Computed values

We ran r²SCAN on an O atom (bonded to 4 Zn; to 5 Zn without the defect; 2.85 Å from the defect) at an O vacancy with one H 2.6 Å away (charge -1; as H on metal; the missing O was bonded to 1 Ga and 2 Zn; the metals nearest to the vacant site are Zn at 1.4 Å, Zn at 1.5 Å, Zn at 1.8 Å, Ga at 2.5 Å and Zn at 2.9 Å) in amorphous Ga-Zn oxide (Ga:Zn = 1:5) (remark: not checked against measurements; a learned potential made the glass; it may ionize in a larger cell; metals trap two of the electrons, and in HSE06 such forms are almost never as stable as charge +1; without the cell's charged background, about 0.2 eV higher per unit of positive charge; with the core hole its sign may differ) and found that its initial-state O 1s core-level binding energy shift relative to the O average in the defect-free film is -0.14 eV and its defect-induced initial-state shift in the O 1s binding energy of the same atom is -0.32 eV.
We ran r²SCAN on an O atom (bonded to 3 In and 1 Zn; 2.74 Å from the defect) at an O vacancy with one H 2.5 Å away (charge -1; as H on metal; the missing O was bonded to 2 In and 2 Zn; the metals nearest to the vacant site are In at 1.7 Å, Zn at 1.8 Å, In at 2.1 Å, Zn at 2.3 Å and Ga at 3.4 Å) in low-density a-InGaZnO4 model with ρ = 5.24 g·cm⁻³ (remark: not checked against measurements; a learned potential made the glass; it may ionize in a larger cell; metals trap two of the electrons, and in HSE06 such forms are almost never as stable as charge +1; without the cell's charged background, about 0.2 eV higher per unit of positive charge; with the core hole its sign may differ) and found that its initial-state O 1s core-level binding energy shift relative to the O average in the defect-free film is -0.16 eV and its defect-induced initial-state shift in the O 1s binding energy of the same atom is 0.00 eV.
We ran r²SCAN on an O atom (bonded to 2 In and 1 Zn; 2.75 Å from the defect) at interstitial H (charge -1; as H on metal; nearest metals In at 1.9 Å, In at 2.5 Å, In at 2.5 Å, Zn at 2.5 Å and Ga at 2.7 Å) in amorphous In-Ga-Zn oxide (In:Ga:Zn = 2:1:3) (remark: not checked against measurements; a learned potential made the glass; usually not the lowest form at this charge; without the cell's charged background, about 0.2 eV higher per unit of positive charge; with the core hole its sign may differ) and found that its initial-state O 1s core-level binding energy shift relative to the O average in the defect-free film is -0.57 eV and its defect-induced initial-state shift in the O 1s binding energy of the same atom is -0.06 eV.
We ran r²SCAN on an O atom (bonded to 2 In and 1 Ga; to 3 In and 1 Ga without the defect; 3.02 Å from the defect) at an O vacancy holding one H (charge -1; as H on metal; the missing O was bonded to 4 In; nearest metals In at 1.9 Å, In at 2.1 Å, In at 2.4 Å, In at 2.9 Å and Ga at 3.5 Å) in a-InGaZnO (In:Ga:Zn = 3:2:1) (remark: not checked against measurements; a learned potential made the glass; it may ionize in a larger cell; metals trap two of the electrons, and in HSE06 such forms are almost never as stable as charge +1; without the cell's charged background, about 0.2 eV higher per unit of positive charge; with the core hole its sign may differ) and found that its initial-state O 1s core-level binding energy shift relative to the O average in the defect-free film is 0.21 eV and its defect-induced initial-state shift in the O 1s binding energy of the same atom is -0.09 eV.
We ran r²SCAN on an O atom (bonded to 2 In, 1 Ga and 1 Zn; 2.86 Å from the defect) at an O vacancy (charge 0; the missing O was bonded to 2 Ga and 1 Zn; nearest metals Ga at 1.5 Å, Ga at 1.6 Å, Zn at 2.2 Å, Zn at 3.6 Å and Zn at 3.6 Å) in a-InGaZnO (In:Ga:Zn = 1:4:1) (remark: not checked against measurements; a learned potential made the glass; with the core hole its sign may differ) and found that its initial-state O 1s core-level binding energy shift relative to the O average in the defect-free film is 0.29 eV and its defect-induced initial-state shift in the O 1s binding energy of the same atom is 0.04 eV.
When an O atom (bonded to 3 Ga; 3.61 Å from the defect) at an O vacancy holding one H (charge +1; as H on metal; the missing O was bonded to 3 Ga; nearest metals Ga at 1.9 Å, Ga at 2.2 Å, Ga at 2.6 Å, Ga at 2.7 Å and Ga at 2.9 Å) in Ga2O3 in the amorphous phase is calculated with r²SCAN (remark: not checked against measurements; a learned potential made the glass; without the cell's charged background, about 0.2 eV higher per unit of positive charge; with the core hole its sign may differ), the initial-state O 1s core-level binding energy shift relative to the O average in the defect-free film is 0.03 eV and the defect-induced initial-state shift in the O 1s binding energy of the same atom is 0.06 eV.
When an O atom (bonded to 2 Ga and 2 Zn; 3.77 Å from the defect) at an O vacancy (charge +2; the missing O was bonded to 2 Ga and 1 Zn; nearest metals Zn at 1.9 Å, Ga at 1.9 Å, Ga at 3.0 Å, Zn at 3.3 Å and Ga at 3.5 Å) in amorphous Ga-Zn-O with Ga:Zn = 2:1 is calculated with r²SCAN (remark: not checked against measurements; a learned potential made the glass; without the cell's charged background, about 0.2 eV higher per unit of positive charge; with the core hole its sign may differ), the initial-state O 1s core-level binding energy shift relative to the O average in the defect-free film is -0.12 eV and the defect-induced initial-state shift in the O 1s binding energy of the same atom is 0.06 eV.
We ran r²SCAN on an O atom (bonded to 2 In and 1 Zn; 2.85 Å from the defect) at interstitial H (charge -1; as H on metal; nearest metals Zn at 1.7 Å, In at 1.9 Å, Zn at 2.8 Å, Zn at 3.0 Å and Zn at 3.4 Å) in amorphous In-Zn oxide (In:Zn = 2:1) (remark: not checked against measurements; a learned potential made the glass; usually not the lowest form at this charge; includes a lasting rearrangement of the glass; without the cell's charged background, about 0.2 eV higher per unit of positive charge; with the core hole its sign may differ) and found that its initial-state O 1s core-level binding energy shift relative to the O average in the defect-free film is -0.61 eV and its defect-induced initial-state shift in the O 1s binding energy of the same atom is -0.21 eV.
We ran r²SCAN on an O atom (bonded to 2 In and 2 Zn; 2.59 Å from the defect) at an O vacancy with one H 2.9 Å away (charge -1; as H on metal; the missing O was bonded to 1 In and 2 Ga; the metals nearest to the vacant site are Ga at 1.4 Å, Ga at 1.6 Å, In at 2.2 Å, Ga at 2.8 Å and Ga at 3.5 Å) in amorphous In-Ga-Zn oxide (In:Ga:Zn = 2:3:1) (remark: not checked against measurements; a learned potential made the glass; metals trap two of the electrons, and in HSE06 such forms are almost never as stable as charge +1; without the cell's charged background, about 0.2 eV higher per unit of positive charge; with the core hole its sign may differ) and found that its initial-state O 1s core-level binding energy shift relative to the O average in the defect-free film is -0.09 eV and its defect-induced initial-state shift in the O 1s binding energy of the same atom is -0.42 eV.
We ran r²SCAN on an O atom (bonded to 2 Ga and 1 Zn; 2.99 Å from the defect) at an O vacancy holding one H (charge +1; as H on metal; the missing O was bonded to 1 In and 2 Ga; nearest metals Ga at 1.8 Å, Ga at 2.2 Å, In at 3.3 Å, In at 3.4 Å and Ga at 3.5 Å) in a-InGaZnO (In:Ga:Zn = 1:2:1) (remark: not checked against measurements; a learned potential made the glass; without the cell's charged background, about 0.2 eV higher per unit of positive charge; with the core hole its sign may differ) and found that its initial-state O 1s core-level binding energy shift relative to the O average in the defect-free film is 0.14 eV and its defect-induced initial-state shift in the O 1s binding energy of the same atom is 0.05 eV.
We ran r²SCAN on an O atom (bonded to 2 In, 1 Ga and 1 Zn; 2.22 Å from the defect) at an O vacancy with one H 4.0 Å away (charge -1; as H on metal; the missing O was bonded to 2 In and 2 Zn; the metals nearest to the vacant site are Ga at 1.6 Å, In at 1.6 Å, Zn at 2.1 Å, Ga at 3.2 Å and Zn at 3.4 Å) in amorphous In-Ga-Zn oxide (In:Ga:Zn = 3:1:1) (remark: not checked against measurements; a learned potential made the glass; it may ionize in a larger cell; metals trap two of the electrons, and in HSE06 such forms are almost never as stable as charge +1; without the cell's charged background, about 0.2 eV higher per unit of positive charge; with the core hole its sign may differ) and found that its initial-state O 1s core-level binding energy shift relative to the O average in the defect-free film is 0.41 eV and its defect-induced initial-state shift in the O 1s binding energy of the same atom is 0.01 eV.
We ran r²SCAN on an O atom (bonded to 2 In and 1 Zn; to 3 In and 2 Zn without the defect; 3.03 Å from the defect) at an O vacancy (charge +2; the missing O was bonded to 2 In and 1 Zn; nearest metals In at 2.3 Å, Zn at 2.4 Å, In at 2.6 Å, Zn at 2.9 Å and In at 3.1 Å) in a-InGaZnO (In:Ga:Zn = 4:1:1) (remark: not checked against measurements; a learned potential made the glass; without the cell's charged background, about 0.2 eV higher per unit of positive charge; with the core hole its sign may differ) and found that its initial-state O 1s core-level binding energy shift relative to the O average in the defect-free film is -0.22 eV and its defect-induced initial-state shift in the O 1s binding energy of the same atom is 0.25 eV.